1. o-ZrO2 (Pca2_1) anion-codoped with N (3.12% of the anion sites) and H (3.12% of the anion sites), stress-free, Zr32O60N2H2 cell: r2SCAN+rVV10 mean displacement of the anions along the polar axis from the cubic fluorite positions 0.280 angstrom